First-principles data

crystal  symmetry  system  theory  quadrupole coupling eQVzz/h of ¹⁴N [MHz]  net spin on the atom (in its Voronoi cell) [electrons]
hexagonal gallium nitride  -  Sc_Ga-N_i, charge +2, spin 1/2, about Cs symmetry, nucleus: N with 3 Ga at 1.92 to 1.96 Å and 1 Sc at 2.03 Å, 2.8 Å from the atom with the most spin, mean of 2 alike  r2SCAN on HSE06 geometries  -2.08  0.019
wurtzite aluminum nitride  P63mc, No. 186  Ag_Al center, charge +1, spin 3/2, about C3v symmetry, nucleus: N with 3 Al at 1.88 to 1.90 Å and 1 Ag at 2.12 Å, 2.12 Å from the atom with the most spin, mean of 3 alike  r2SCAN on HSE06 geometries  3.99  0.494